Calculated properties

According to binary-encounter-Bethe (BEB) theory on G0W0 levels//ωB97X-D3(BJ), gaseous BMe2(CH2Ph) (name: (benzyl)dimethylborane) (remark: not checked against measurements) has an electron-impact ionisation rate coefficient for Maxwellian electrons at kT = 2 eV of 7.8e-16 m³/s, an electron-impact ionisation rate coefficient for Maxwellian electrons at kT = 3 eV of 5.8e-15 m³/s, an electron-impact ionisation rate coefficient for Maxwellian electrons at kT = 5 eV of 3.6e-14 m³/s and an electron-impact ionisation rate coefficient for Maxwellian electrons at kT = 10 eV of 1.8e-13 m³/s.
According to binary-encounter-Bethe (BEB) theory on G0W0 levels//ωB97X-D3(BJ), gaseous AlMe3(thf) (name: trimethyl(tetrahydrofuran)aluminium) (remark: not checked against measurements) has an electron-impact ionisation rate coefficient for Maxwellian electrons at kT = 2 eV of 6.8e-16 m³/s, an electron-impact ionisation rate coefficient for Maxwellian electrons at kT = 3 eV of 5.4e-15 m³/s, an electron-impact ionisation rate coefficient for Maxwellian electrons at kT = 5 eV of 3.5e-14 m³/s and an electron-impact ionisation rate coefficient for Maxwellian electrons at kT = 10 eV of 1.8e-13 m³/s.
According to binary-encounter-Bethe (BEB) theory on G0W0 levels//ωB97X-D3(BJ), gaseous Mg(iPr-amd) (name: (N,N'-diisopropylacetamidinato)magnesium) (remark: not checked against measurements) has an electron-impact ionisation rate coefficient for Maxwellian electrons at kT = 2 eV of 2.4e-15 m³/s, an electron-impact ionisation rate coefficient for Maxwellian electrons at kT = 3 eV of 1.2e-14 m³/s, an electron-impact ionisation rate coefficient for Maxwellian electrons at kT = 5 eV of 5.5e-14 m³/s and an electron-impact ionisation rate coefficient for Maxwellian electrons at kT = 10 eV of 2.4e-13 m³/s.
According to binary-encounter-Bethe (BEB) theory on G0W0 levels//ωB97X-D3(BJ), gaseous TaCl4(Me-amd) (name: tetrachloro(N,N'-dimethylacetamidinato)tantalum) (remark: not checked against measurements) has an electron-impact ionisation rate coefficient for Maxwellian electrons at kT = 2 eV of 8.1e-16 m³/s, an electron-impact ionisation rate coefficient for Maxwellian electrons at kT = 3 eV of 6.9e-15 m³/s, an electron-impact ionisation rate coefficient for Maxwellian electrons at kT = 5 eV of 4.6e-14 m³/s and an electron-impact ionisation rate coefficient for Maxwellian electrons at kT = 10 eV of 2.4e-13 m³/s.
At the binary-encounter-Bethe (BEB) theory on G0W0 levels//ωB97X-D3(BJ) level, gaseous BH3(PMe3) (name: trihydrido(trimethylphosphine)boron) (remark: not checked against measurements) shows an electron-impact ionisation rate coefficient for Maxwellian electrons at kT = 2 eV of 3.8e-16 m³/s, an electron-impact ionisation rate coefficient for Maxwellian electrons at kT = 3 eV of 3.3e-15 m³/s, an electron-impact ionisation rate coefficient for Maxwellian electrons at kT = 5 eV of 2.3e-14 m³/s and an electron-impact ionisation rate coefficient for Maxwellian electrons at kT = 10 eV of 1.2e-13 m³/s.
According to binary-encounter-Bethe (BEB) theory on G0W0 levels//ωB97X-D3(BJ), gaseous Sc(OMe) (name: methoxoscandium) (remark: not checked against measurements) has an electron-impact ionisation rate coefficient for Maxwellian electrons at kT = 2 eV of 2.4e-15 m³/s, an electron-impact ionisation rate coefficient for Maxwellian electrons at kT = 3 eV of 9.1e-15 m³/s, an electron-impact ionisation rate coefficient for Maxwellian electrons at kT = 5 eV of 3.2e-14 m³/s and an electron-impact ionisation rate coefficient for Maxwellian electrons at kT = 10 eV of 1e-13 m³/s.
At the binary-encounter-Bethe (BEB) theory on Hartree-Fock orbitals with an ωB97M-V threshold level, gaseous SbCl2(NEtMe) (name: dichloro(ethylmethylamido)antimony) (remark: not checked against measurements) shows an electron-impact ionisation rate coefficient for Maxwellian electrons at kT = 2 eV of 5e-16 m³/s, an electron-impact ionisation rate coefficient for Maxwellian electrons at kT = 3 eV of 4e-15 m³/s, an electron-impact ionisation rate coefficient for Maxwellian electrons at kT = 5 eV of 2.6e-14 m³/s and an electron-impact ionisation rate coefficient for Maxwellian electrons at kT = 10 eV of 1.4e-13 m³/s.
At the binary-encounter-Bethe (BEB) theory on G0W0 levels//ωB97X-D3(BJ) level, gaseous GeMe3(OH) (name: hydroxytrimethylgermane) (remark: not checked against measurements) shows an electron-impact ionisation rate coefficient for Maxwellian electrons at kT = 2 eV of 2.6e-16 m³/s, an electron-impact ionisation rate coefficient for Maxwellian electrons at kT = 3 eV of 2.5e-15 m³/s, an electron-impact ionisation rate coefficient for Maxwellian electrons at kT = 5 eV of 1.8e-14 m³/s and an electron-impact ionisation rate coefficient for Maxwellian electrons at kT = 10 eV of 1e-13 m³/s.
According to binary-encounter-Bethe (BEB) theory on Hartree-Fock orbitals with an ωB97M-V threshold, gaseous IrCp(NH3) (name: ammine(cyclopentadienyl)iridium) (remark: not checked against measurements) has an electron-impact ionisation rate coefficient for Maxwellian electrons at kT = 2 eV of 2.6e-15 m³/s.
At the binary-encounter-Bethe (BEB) theory on G0W0 levels//ωB97X-D3(BJ) level, gaseous Si(OH)3(OMe) (name: trihydroxy(methoxy)silane) (remark: not checked against measurements) shows an electron-impact ionisation rate coefficient for Maxwellian electrons at kT = 2 eV of 1.3e-16 m³/s, an electron-impact ionisation rate coefficient for Maxwellian electrons at kT = 3 eV of 1.4e-15 m³/s, an electron-impact ionisation rate coefficient for Maxwellian electrons at kT = 5 eV of 1.2e-14 m³/s and an electron-impact ionisation rate coefficient for Maxwellian electrons at kT = 10 eV of 7.3e-14 m³/s.
According to binary-encounter-Bethe (BEB) theory on G0W0 levels//ωB97X-D3(BJ), gaseous InBr3(NHMe2) (name: tribromo(dimethylamine)indium) (remark: not checked against measurements) has an electron-impact ionisation rate coefficient for Maxwellian electrons at kT = 2 eV of 8.3e-16 m³/s, an electron-impact ionisation rate coefficient for Maxwellian electrons at kT = 3 eV of 6.6e-15 m³/s, an electron-impact ionisation rate coefficient for Maxwellian electrons at kT = 5 eV of 4e-14 m³/s and an electron-impact ionisation rate coefficient for Maxwellian electrons at kT = 10 eV of 1.9e-13 m³/s.
At the binary-encounter-Bethe (BEB) theory on G0W0 levels//ωB97X-D3(BJ) level, gaseous V(SiMe3)Cl3 (name: trichloro(trimethylsilyl)vanadium) (remark: not checked against measurements) shows an electron-impact ionisation rate coefficient for Maxwellian electrons at kT = 2 eV of 5.8e-16 m³/s, an electron-impact ionisation rate coefficient for Maxwellian electrons at kT = 3 eV of 5.2e-15 m³/s, an electron-impact ionisation rate coefficient for Maxwellian electrons at kT = 5 eV of 3.6e-14 m³/s and an electron-impact ionisation rate coefficient for Maxwellian electrons at kT = 10 eV of 1.9e-13 m³/s.
According to binary-encounter-Bethe (BEB) theory on G0W0 levels//ωB97X-D3(BJ), gaseous GeBrI2 (name: bromodiiodogermyl radical) (remark: not checked against measurements) has an electron-impact ionisation rate coefficient for Maxwellian electrons at kT = 2 eV of 9.8e-16 m³/s, an electron-impact ionisation rate coefficient for Maxwellian electrons at kT = 3 eV of 7.1e-15 m³/s, an electron-impact ionisation rate coefficient for Maxwellian electrons at kT = 5 eV of 4e-14 m³/s and an electron-impact ionisation rate coefficient for Maxwellian electrons at kT = 10 eV of 1.7e-13 m³/s.
According to binary-encounter-Bethe (BEB) theory on Hartree-Fock orbitals with an ωB97M-V threshold, gaseous ScEt2(OH) (name: diethyl(hydroxo)scandium) (remark: not checked against measurements) has an electron-impact ionisation rate coefficient for Maxwellian electrons at kT = 2 eV of 6.8e-16 m³/s, an electron-impact ionisation rate coefficient for Maxwellian electrons at kT = 3 eV of 4.4e-15 m³/s, an electron-impact ionisation rate coefficient for Maxwellian electrons at kT = 5 eV of 2.5e-14 m³/s and an electron-impact ionisation rate coefficient for Maxwellian electrons at kT = 10 eV of 1.2e-13 m³/s.
According to binary-encounter-Bethe (BEB) theory on G0W0 levels//ωB97X-D3(BJ), gaseous Ti(vinyl)4 (name: tetravinyltitanium) (remark: not checked against measurements) has an electron-impact ionisation rate coefficient for Maxwellian electrons at kT = 2 eV of 9.7e-16 m³/s, an electron-impact ionisation rate coefficient for Maxwellian electrons at kT = 3 eV of 7.1e-15 m³/s, an electron-impact ionisation rate coefficient for Maxwellian electrons at kT = 5 eV of 4.2e-14 m³/s and an electron-impact ionisation rate coefficient for Maxwellian electrons at kT = 10 eV of 2e-13 m³/s.
At the binary-encounter-Bethe (BEB) theory on G0W0 levels//ωB97X-D3(BJ) level, gaseous TiF(NH3) (name: amminefluorotitanium) (remark: not checked against measurements; a ground state's spin is unsure) shows an electron-impact ionisation rate coefficient for Maxwellian electrons at kT = 2 eV of 2.2e-15 m³/s, an electron-impact ionisation rate coefficient for Maxwellian electrons at kT = 3 eV of 8.1e-15 m³/s, an electron-impact ionisation rate coefficient for Maxwellian electrons at kT = 5 eV of 2.8e-14 m³/s and an electron-impact ionisation rate coefficient for Maxwellian electrons at kT = 10 eV of 9.2e-14 m³/s.
At the binary-encounter-Bethe (BEB) theory on G0W0 levels//ωB97X-D3(BJ) level, gaseous MoBr(CO)2 (name: bromodicarbonylmolybdenum) (remark: not checked against measurements; a ground state's spin is unsure) shows an electron-impact ionisation rate coefficient for Maxwellian electrons at kT = 2 eV of 7.2e-16 m³/s, an electron-impact ionisation rate coefficient for Maxwellian electrons at kT = 3 eV of 4.9e-15 m³/s, an electron-impact ionisation rate coefficient for Maxwellian electrons at kT = 5 eV of 2.7e-14 m³/s and an electron-impact ionisation rate coefficient for Maxwellian electrons at kT = 10 eV of 1.2e-13 m³/s.
According to binary-encounter-Bethe (BEB) theory on G0W0 levels//ωB97X-D3(BJ), gaseous ClF4 (name: chlorine tetrafluoride) (remark: not checked against measurements) has an electron-impact ionisation rate coefficient for Maxwellian electrons at kT = 2 eV of 2.2e-17 m³/s, an electron-impact ionisation rate coefficient for Maxwellian electrons at kT = 3 eV of 3.6e-16 m³/s, an electron-impact ionisation rate coefficient for Maxwellian electrons at kT = 5 eV of 4e-15 m³/s and an electron-impact ionisation rate coefficient for Maxwellian electrons at kT = 10 eV of 3.2e-14 m³/s.
At the binary-encounter-Bethe (BEB) theory on G0W0 levels//ωB97X-D3(BJ) level, gaseous MoMe3 (name: trimethylmolybdenum) (remark: not checked against measurements) shows an electron-impact ionisation rate coefficient for Maxwellian electrons at kT = 2 eV of 9.5e-16 m³/s, an electron-impact ionisation rate coefficient for Maxwellian electrons at kT = 3 eV of 5.9e-15 m³/s, an electron-impact ionisation rate coefficient for Maxwellian electrons at kT = 5 eV of 3.1e-14 m³/s and an electron-impact ionisation rate coefficient for Maxwellian electrons at kT = 10 eV of 1.4e-13 m³/s.
According to binary-encounter-Bethe (BEB) theory on G0W0 levels//ωB97X-D3(BJ), gaseous RuOBr4 (name: tetrabromooxoruthenium) (remark: not checked against measurements) has an electron-impact ionisation rate coefficient for Maxwellian electrons at kT = 2 eV of 7.9e-16 m³/s, an electron-impact ionisation rate coefficient for Maxwellian electrons at kT = 3 eV of 6.3e-15 m³/s, an electron-impact ionisation rate coefficient for Maxwellian electrons at kT = 5 eV of 3.9e-14 m³/s and an electron-impact ionisation rate coefficient for Maxwellian electrons at kT = 10 eV of 1.9e-13 m³/s.
At the binary-encounter-Bethe (BEB) theory on G0W0 levels//ωB97X-D3(BJ) level, gaseous Ir(EtCp)(C2H4) (name: (ethylcyclopentadienyl)(ethylene)iridium) (remark: not checked against measurements) shows an electron-impact ionisation rate coefficient for Maxwellian electrons at kT = 2 eV of 2.2e-15 m³/s, an electron-impact ionisation rate coefficient for Maxwellian electrons at kT = 3 eV of 1.2e-14 m³/s, an electron-impact ionisation rate coefficient for Maxwellian electrons at kT = 5 eV of 6e-14 m³/s and an electron-impact ionisation rate coefficient for Maxwellian electrons at kT = 10 eV of 2.6e-13 m³/s.
According to binary-encounter-Bethe (BEB) theory on G0W0 levels//ωB97X-D3(BJ), gaseous SnMeCl3 (name: trichloro(methyl)tin) (remark: not checked against measurements) has an electron-impact ionisation rate coefficient for Maxwellian electrons at kT = 2 eV of 2.7e-16 m³/s, an electron-impact ionisation rate coefficient for Maxwellian electrons at kT = 3 eV of 2.8e-15 m³/s, an electron-impact ionisation rate coefficient for Maxwellian electrons at kT = 5 eV of 2.1e-14 m³/s and an electron-impact ionisation rate coefficient for Maxwellian electrons at kT = 10 eV of 1.2e-13 m³/s.
According to binary-encounter-Bethe (BEB) theory on G0W0 levels//ωB97X-D3(BJ), gaseous CHFBr (name: bromofluoromethyl radical) (remark: not checked against measurements) has an electron-impact ionisation rate coefficient for Maxwellian electrons at kT = 2 eV of 1.8e-16 m³/s, an electron-impact ionisation rate coefficient for Maxwellian electrons at kT = 3 eV of 1.4e-15 m³/s, an electron-impact ionisation rate coefficient for Maxwellian electrons at kT = 5 eV of 9.4e-15 m³/s and an electron-impact ionisation rate coefficient for Maxwellian electrons at kT = 10 eV of 4.9e-14 m³/s.
At the binary-encounter-Bethe (BEB) theory on G0W0 levels//ωB97X-D3(BJ) level, gaseous SbCl3(thf) (name: trichloro(tetrahydrofuran)antimony) (remark: not checked against measurements) shows an electron-impact ionisation rate coefficient for Maxwellian electrons at kT = 2 eV of 5.7e-16 m³/s, an electron-impact ionisation rate coefficient for Maxwellian electrons at kT = 3 eV of 5.2e-15 m³/s, an electron-impact ionisation rate coefficient for Maxwellian electrons at kT = 5 eV of 3.6e-14 m³/s and an electron-impact ionisation rate coefficient for Maxwellian electrons at kT = 10 eV of 1.9e-13 m³/s.